Calculated properties

tetragonal intermetallic TiTaNiPd (P4mm) by r²SCAN -> elastic constant (C11) 263 GPa, elastic constant (C12) 163 GPa, elastic constant (C13) 148 GPa, elastic constant (C33) 266 GPa, elastic constant (C44) 101 GPa, elastic constant (C66) 103 GPa
cubic Ta4C3N (Pm-3m) by r²SCAN -> field gradient Vzz (C) 0.13 ×10²¹ V/m², field gradient's asymmetry (C) 0.00, field gradient Vzz (N) 0.00 ×10²¹ V/m²
triclinic C14H17ClN2 (P-1) by r2SCAN+rVV10 -> bulk over shear modulus 2.25, longitudinal sound speed 3.99 km/s, transverse sound speed 2.11 km/s, mean sound speed 2.36 km/s, Debye temperature 338 K, minimum lattice thermal conductivity 1.1 W/(m K)
orthorhombic Ca2MgBiSb (calcium magnesium bismuth antimonide) (Cmc2_1) by r2SCAN+rVV10 -> energy of formation -0.98 eV/atom